Simulation summary

GeHgLi2Se4 (space group I-42m, no. 121)
functional: r2SCAN with spin-orbit coupling
r²SCAN band gap including spin–orbit coupling: 1.28 eV
measured: GeHgLi2Se4 (orthorhombic, Pmn21): band gap = 2.27 eV

ordered KNa1.5Li0.5Sb (space group P-4m2, no. 115)
functional: r2SCAN with spin-orbit coupling
r²SCAN band gap including spin–orbit coupling: 1.45 eV

Pb2RbSbTe (space group R3m, no. 160)
functional: r2SCAN with spin-orbit coupling
r²SCAN band gap including spin–orbit coupling: 0.07 eV

BrH2SiTl (space group P2_1/m, no. 11)
functional: r2SCAN with spin-orbit coupling
r²SCAN band gap including spin–orbit coupling: 2.22 eV

BiF2STl (space group P3m1, no. 156)
functional: r2SCAN with spin-orbit coupling
r²SCAN band gap including spin–orbit coupling: 1.73 eV